Computed values

Q: What does LAK ΔSCF on r²SCAN geometries give for an O atom (of a hydroxyl; neighbours Ga at 1.94 Å (which has 5 O), Zn at 2.03 Å (4 O); H at 0.968 Å; 0.97 Å from the defect) at interstitial H (charge +1; as a hydroxyl; nearest metals Ga at 2.5 Å, Zn at 2.5 Å, Zn at 2.6 Å, Zn at 2.7 Å and In at 2.8 Å) in amorphous In-Ga-Zn-O (In:Ga:Zn = 1:1:4) (remark: a learned potential made the glass; without the cell's charged background, about 0.2 eV higher per unit of positive charge)?
A: The O 1s XPS binding energy shift vs. the mean over O atoms in the defect-free film is 1.93 eV.

Task: estimate the PBE0-D3(BJ) on r²SCAN+rVV10 geometries result for the reaction Si-N + HF → Si-F + H-N of one molecule with one Si-N bond in hydrogenated amorphous silicon carbonitride (a-SiCN:H, 39 at.% H, Si36N22C28H54 cell) (attack at Si bearing 1 N and 3 C, one 1.77 Å bond chosen as representative, leaving N attached to 3 Si with its other bonds 113° and 119° from it) (remark: the same calculation in r2SCAN+rVV10 missed its lab check on reaction energies; the glass is a bond-switching model).
Answer: overall reaction energy from the free gas molecule and guest-free glass to the product (negative if downhill) 0.11 eV

Q: What does B3LYP-D4/C-PCM give for the fourth transition state in the aqueous cleavage of the Si-N bond of Si(NH2)(OH)2-NHSiH3 (a cluster model of silicon nitride) by water (helped by H3PO4) (3 further explicit waters, etchant at 1 mol/L, associative path; at this point: Si-N breaks)?
A: The Si–N distance to the leaving group is 2.656 Å and the imaginary frequency magnitude is 33 cm-1.

Task: estimate the GGA-PBEsol result for amorphous-phase W45B30N25 (liquid-quenched) (remark: some light atoms bonded to each other; a learned potential made the glass).
Answer: mass density ρ 13.4 g/cm³

Task: estimate the r²SCAN ΔSCF result for an O atom (of a hydroxyl; neighbours Zn at 1.94 Å (which has 4 O), Zn at 2.03 Å (4 O), In at 2.43 Å (6 O); H at 0.973 Å; 0.97 Å from the defect) at interstitial H (charge -1; as a hydroxyl; nearest metals Zn at 2.3 Å, In at 2.5 Å, Zn at 2.5 Å, In at 2.6 Å and Ga at 2.7 Å) in amorphous In-Ga-Zn-O (In:Ga:Zn = 2:1:2) (remark: a learned potential made the glass; it may ionize in a larger cell; metals trap two of the electrons, and in HSE06 such forms are almost never as stable as charge +1; includes a lasting rearrangement of the glass; without the cell's charged background, about 0.2 eV higher per unit of positive charge).
Answer: O 1s XPS binding energy shift vs. the mean over O atoms in the defect-free film 1.00 eV

Q: What does BEEF-vdW on rescaled rev-vdW-DF2 geometries give for Cu substituting for one Mo atom at a depth of 2.4 Å in Si-terminated hexagonal MoSi2(10-11) (remark: the same calculation in rev-vdW-DF2 missed its lab check on pure metals)?
A: The substitutional formation energy E_form (Cu supplied by solid copper, Mo removed to solid molybdenum) is 2.20 eV and the segregation energy relative to the equivalent site 4.6 Å below the surface (negative if this site is favored) is -0.64 eV.

Q: What does r²SCAN-D4//ωB97X-D3(BJ) give for the gas-phase dissociative ionization e⁻ + Hf(MeCp)2(OMe) → Hf(MeCp)2⁺ + OCH3 + 2 e⁻ (remark: not checked against measurements)?
A: The thermochemical threshold Eth(0 K) is 10.13 eV.

Q: What does r²SCAN+rVV10 give for nickel cluster (n = 3) on a bare NiAl(110) substrate (lowest-energy 3D or upright configuration)?
A: The r_min(Ni-Ni) within the cluster is 2.28 Å, the d_min(Ni_surf) is 2.32 Å, the net Bader charge of the cluster is -1.34 e, the net Hirshfeld spin moment of the cluster is 2.6 μ_B and the binding energy of the cluster to the surface, relative to the free cluster in the same frozen geometry (positive if bound) is 5.28 eV.

Q: What does HSE06 (partly with r²SCAN force constants) + T-matrix and Boltzmann transport give for a F_{i} center in zinc-blende InAs ([defect] = 1×10²⁰ cm⁻³, q = -1, ignoring scattering from mobile carriers) (remark: the same calculation in r2SCAN missed its lab check on dopants that give free carriers; the defect's scattering is probably a little low)?
A: The mean phonon relaxation rate due to defect scattering at 0.5 THz is 0.061 ns⁻¹, the mean phonon relaxation rate due to defect scattering at 1 THz is 2.2 ns⁻¹, the mean phonon relaxation rate due to defect scattering at 1.5 THz is 61 ns⁻¹ and the mean phonon relaxation rate due to defect scattering at 2 THz is 31 ns⁻¹.

Task: estimate the RPBE on r²SCAN+rVV10 geometries result for a polar Pca2_1 ZrO2(111) slab between the N faces of two WN(0001) electrodes shorted together (6-cation-layer monodomain film, abrupt interfaces, NiAs-type WN electrodes strained to match, cubic fluorite as the polarization reference) (remark: the same calculation in HSE06 missed its lab check; an electrode reconstructed).
Answer: electron SBH at the interface on the tail side of the polarization vector 3.23 eV, electron Schottky barrier height with polarization pointing toward the interface 2.39 eV, hole barrier Φh at the interface with negative bound polarization charge 0.60 eV and p-type SBH (polarization into the interface) 1.44 eV

Task: estimate the rev-vdW-DF2//r²SCAN+rVV10 result for the etch step (*Si)SiF3 → *SiF + SiF2(g) (SiF2 leaving) on Si(111) with a full layer of H, one on each top Si atom (1.15 nm^2 surface supercell) (remark: not checked against measurements).
Answer: ΔE_rxn (to adsorbed products) 1.75 eV

Task: estimate the r²SCAN result for a Ta_{i} center in monoclinic HfO2 (space group No. 14) (total magnetic moment 1 μB for q = +2 and 0 μB for q = +1) (remark: such values missed their lab check).
Answer: structural relaxation energy of the q = +2 state from the atomic positions of the q = +1 state 0.74 eV, Huang–Rhys factor in charge state +2, starting from the geometry of charge state +1 22, energy of the effective phonon mode at charge +2, 1D configuration coordinate for the +2/+1 transition 25 meV, structural relaxation energy of the q = +1 state from the atomic positions of the q = +2 state 0.69 eV, Huang–Rhys factor in charge state +1, starting from the geometry of charge state +2 20 and energy of the effective phonon mode at charge +1, 1D configuration coordinate for the +2/+1 transition 24 meV

Task: estimate the PBEsol Born charges result for the cell's unreacted N-H bonds (19, held in place) around the step N-H* + SiMe3(NMe2) → N-SiMe2(NMe2)* + CH4 on β-Si3N4(0001) functionalized with NH2 at 6.0/nm² and NH at 6.0/nm² (supercell cross-section 1.5 nm²) (remark: not checked against measurements; the product may have lower forms; rough, from few k-points).
Answer: total IR intensity of their stretching modes after the reaction step (electric field normal to the surface) 197 km/mol

Task: estimate the r²SCAN ΔSCF on r²SCAN+rVV10 geometries result for an F atom (in C2F3O2; bonded to C; one of 2 alike) of reacted CF3COOH (split into C2F3O2 (on Al) and H (on O)) on pristine (0001) facet of α-phase Al2O3 (coverage 0.73 × 10¹⁴ cm⁻²) (remark: not checked against measurements; other products may be lower).
Answer: F 1s core-electron binding energy shift (ΔCEBE) relative to F bound to C in an isolated CF3COOH molecule -0.56 eV, initial-state contribution to the fluorine 1s chemical shift from fluorine bonded to carbon in CF3COOH vapour 0.41 eV and core-hole screening part of the F 1s CLS relative to F bonded to C in an isolated CF3COOH molecule -0.97 eV

Task: estimate the HSE result for interstitial H near the interface of amorphous Al2O3 on amorphous SiO2 (2.5 Å into the amorphous Al2O3 from interface 2, bonded to 1 O at charge +1, bonded to 2 Al at charge -1) (remark: one site in one model; this method missed its lab check).
Answer: isotropic 1H hyperfine parameter at the most spin-polarized atom in charge state 0 476.6 MHz

Q: What does r²SCAN give for Si-site Sb at the (011) twin boundary in the C54 phase of TiSi2 (solute on the silicon site, offset 1.1 Å from the boundary plane, 1.13 nm² of GB area per solute, lattice constants a < b < c) (remark: not checked against measurements)?
A: The energy change on moving the solute from a substitutional site in bulk TiSi2 to the segregation site is 0.34 eV.